Simulation summary

According to HSE12s+SOC, Al2Ir3Ta (space group P4/mmm) (external pressure of 10 GPa) has a computed band gap of 0.00 eV.